Computed values

Calculations on a neutral vacancy on the tin sublattice (VSn) (site 3 of 3) in Sn₃Ge₄ (space group P-1) (Ge-rich case, periodic cell with 28 atoms) with DFT-PBEsol yield a formation energy of 1.89 eV.

With r2SCAN-L, we obtain for a neutral Al-on-Ag antisite (site 1 of 3) in LaAg6Al6 (space group C2/m) (26-atom cell, from the pure elements) (remark: doubtful: it includes the strain energy of another functional's geometry) a formation energy of 0.08 eV.

Calculations on a neutral vacancy on the antimony sublattice (VSb) in AuSb (space group Fm-3m) (Sb-rich case, periodic cell with 32 atoms) with DFT-PBEsol yield a formation energy of 1.43 eV.

Calculations on a neutral vacancy on the zinc sublattice (VZn) (next to 2 Ta and 10 Zn) in TaZn₇ (space group Fm-3m) (Ta-rich case, periodic cell with 32 atoms) with r2SCAN+rVV10 (remark: doubtful) yield a formation energy of 0.25 eV.